crystal & method & remark & activation barrier from the separately adsorbed reactants [eV] \\
\hline
reaction IrCp(CO)2* + O* → Ir(cyclo[CCHCHCHCH])(CO)2* + OH* on Ir(100) & optB88-vdW//rev-vdW-DF2 & the same calculation in rev-vdW-DF2 missed its lab check; an adsorbate's ring lies on the surface, and has nearly left its metal & 1.53 \\